First-principles data

## HfPtGe in Pnma, orthorhombic
DFT-LDA results
remark: doubtful: it includes the strain energy of another functional's geometry
formation energy from the elements: -0.97 eV atom⁻¹